Simulation summary

HSE06 on r2SCAN geometries run on amorphous InGaZnO4 of low density (5.53 g/cm³), H atom (neighbours Zn at 1.64 Å (which has 1 O), Ga at 1.70 Å (3 O); nearest O at 2.54 and 2.77 Å) at an O vacancy holding one H (charge -1; as H on metal; the missing O was bonded to 1 Ga and 2 Zn; nearest metals Zn at 1.8 Å, Zn at 2.5 Å, Ga at 2.7 Å, Zn at 3.4 Å and Ga at 3.8 Å) (remark: such values missed their lab check, which had only other elements; a learned potential made the glass; metals trap two of the electrons, and in HSE06 such forms are almost never as stable as charge +1) finished: ²H NMR quadrupolar coupling parameter C_Q = 0.058 MHz, EFG asymmetry parameter η = 0.71